Simulation summary

r2SCAN gives Cr3Ni3Pd (space group Cmcm) a formation energy of 0.0 eV per atom.
r2SCAN predicts that V2(CN2)N2 (space group Cmc21) has a net magnetic moment of 0.3 μB per atom.
r2SCAN gives PrNiGe3 (space group Cmmm) a volume of 19 Å³ per atom.
r2SCAN gives Co2Pd5GaS2 (space group I4/mmm) a largest atomic moment of 1.40 μB, a magnetisation of 0.26 T, a size of the spin polarisation at Fermi level of 21 % and a lead of parallel spins over the best other order of 13 meV per magnetic atom.